crystal & symmetry & method & remark & formation energy referenced to the I-42d phases of GeSi2N4 and HfSi2N4 [meV per atom] \\
\hline
HfGeSi4N8 & I-4 & DFT-r2SCAN & doubtful: it includes the strain energy of another functional's geometry & 67.66 \\